Task: estimate the DFT (r2SCAN) result for the (0001) surface of MgIrAsO6 (P-31c) (ending in half a plane of Mg over 3 O).
Answer: WF 7.23 eV

Task: estimate the DFT (r2SCAN) result for the (1-12) surface of Zr6CuO (P-1) (ending in Zr over Zr4CuO).
Answer: WF 3.59 eV

Task: estimate the DFT (r2SCAN) result for the (0001) surface of CaRh3B2 (P6/mmm) (ending in CaB2 over 3 Rh).
Answer: WF 1.84 eV

Task: estimate the DFT (r2SCAN) result for the (100) surface plane of Fe₅C₂ (iron carbide) (C2/c, no. 15) (outermost layer Fe, subsurface Fe and C).
Answer: WF 4.21 eV